First-principles data

## TaW<sub>2</sub>Mo<sub>3</sub> [P4/mmm, no. 123]
r²SCAN results
DOS at the Fermi level (SOC included): 0.43 per eV per atom

## Zr3Te4S2 [P3m1]
r2SCAN+rVV10 results
DOS at the Fermi level (SOC included): 0.14 per eV per atom

## Y<sub>8</sub>Te<sub>4</sub>Se<sub>3</sub>S [R-3m, no. 166]
r2SCAN+rVV10 results
DOS at the Fermi level (SOC included): 0.32 per eV per atom

## Ca<sub>2</sub>SnS [R-3m, no. 166]
r2SCAN+rVV10 results
DOS at the Fermi level (SOC included): 0.17 per eV per atom

## KCuPaSe<sub>4</sub> [P2<sub>1</sub>/m, no. 11]
r2SCAN+rVV10 results
DOS at the Fermi level (SOC included): 0.13 per eV per atom

## La<sub>2</sub>AcSb<sub>3</sub> [Immm, no. 71]
r2SCAN+rVV10 results
DOS at the Fermi level (SOC included): 0.08 per eV per atom

## SrPt<sub>2</sub>CuGa [I-4m2, no. 119]
r²SCAN results
DOS at the Fermi level (SOC included): 0.39 per eV per atom

## V<sub>3</sub>PdAu [I4mm, no. 107]
r²SCAN results
DOS at the Fermi level (SOC included): 0.75 per eV per atom

## Li3Pa2US6 [C2/m]
r²SCAN results
DOS at the Fermi level (SOC included): 0.56 per eV per atom

## Y12Ni6Sb [Im-3]
r²SCAN results
DOS at the Fermi level (SOC included): 0.91 per eV per atom

## Sr3Au2Al3 [Cmcm]
r²SCAN results
DOS at the Fermi level (SOC included): 0.60 per eV per atom

## HfNb<sub>2</sub>Sn [P4/mmm, no. 123]
r²SCAN results
DOS at the Fermi level (SOC included): 0.64 per eV per atom

## SrMo6Te6 [P-6]
r2SCAN+rVV10 results
DOS at the Fermi level (SOC included): 0.15 per eV per atom

## HfNiSi [P63mc]
r²SCAN results
DOS at the Fermi level (SOC included): 0.19 per eV per atom
cohesive energy including spin-orbit coupling: 5.94 eV/atom

## ScHfPt4Si2 [Amm2]
r²SCAN results
DOS at the Fermi level (SOC included): 0.28 per eV per atom
cohesive energy including spin-orbit coupling: 6.13 eV/atom

## La<sub>2</sub>Au<sub>3</sub>Ga<sub>4</sub>Ge [P-4m2, no. 115]
r²SCAN results
DOS at the Fermi level (SOC included): 0.37 per eV per atom